Ca2SnO4 (Pbca), temperature: 300; HSE06; c-axis κ_l at room temperature obtained by solving the BTE at the HSE06 level: 5.91 W m-1 K-1
ZrIrBi (F-43m); Meep, on r2SCAN+rVV10 with the gap of HSE06; extinction ratio of the wire grid at 365 nm: 51.8 dB; WGP transmission T (λ = 365 nm): 53 %
NaCa2C6S2 (R3m); r2SCAN; formation energy from the elements: -0.82 eV atom⁻¹
LiYCd2Te4 (P3m1, No. 156), bands: hse06, direction: fastest, kelvin: 300, field: 100, length: 50; ensemble Monte Carlo (on r2SCAN's valleys corrected by HSE06); electron drift velocity at 100 kV/cm: 0.40 10⁷ cm/s; mean electron energy ⟨E⟩ (F = 100 kV/cm): 0.056 eV; electron v_avg from x = 0 to 50 nm under an applied field of 100 kV/cm: 0.39 10⁷ cm/s; Monte Carlo electron mobility along the field: 45 cm²/(V s)